DFT results

formula, case, functional, remark, result
amorphous In-Ga mixed oxide with a molar In-to-Ga ratio of 3:1, "O atom (bonded to 4 In; 3.01 Å from the defect) at an O vacancy holding one H (charge -1; as H on metal; the missing O was bonded to 4 In; nearest metals In at 1.7 Å, In at 2.3 Å, In at 2.4 Å, In at 2.7 Å and In at 3.2 Å)", HSE06 on r²SCAN geometries, "such values missed their lab check; a learned potential made the glass; it may ionize in a larger cell; metals trap two of the electrons, and in HSE06 such forms are almost never as stable as charge +1", C_Q (e²qQ/h) of ¹⁷O 2.23 MHz
bare Ir(111), "ordered monolayer of the phosphonic acid C2H7O3P (R-PO(OH)2 → RPO3H* + ½ H2, R = ethyl)", BEEF-vdW on rev-vdW-DF2 geometries, "not checked against measurements; a thicker slab probably binds a little more strongly; a small difference, which magnifies errors", reaction energy per additional molecule as coverage goes from 3.93 to 4.49 nm⁻² (negative if favourable) -0.4 eV; reaction energy per additional molecule as coverage goes from 4.49 to 5.24 nm⁻² (negative if favourable) 0.3 eV